1. rhombohedral ordered In₀.₅Al₀.₅N in R3̄m: PBEsol computed bandgap energy 1.93 eV [expt.: In0.5Al0.5N (alloy, wurtzite, P63mc): optical gap = 2.56 eV (film, sputtered on sapphire, degenerate n-type 10^20-10^21 cm-3, Burstein-Moss shifted)]
2. orthorhombic LaTaN₂O in Ima2: PBEsol B0 209 GPa
3. monoclinic Li₂ZnGeS₂Se₂ in C2: PBEsol (remark: doubtful) mh* (harmonic average over directions) 0.580 mₑ
4. Ga2AlN2P in P3m1: r2SCAN a 3.361 angstrom, unit-cell edge length c 8.456 angstrom, D_calc 4.524 g/cm³, avg. NN distance rNN 2.015 angstrom, distance from gallium to the closest atom in its first coordination shell 1.954 angstrom, distance from Ga to its farthest first-shell neighbor 2.024 angstrom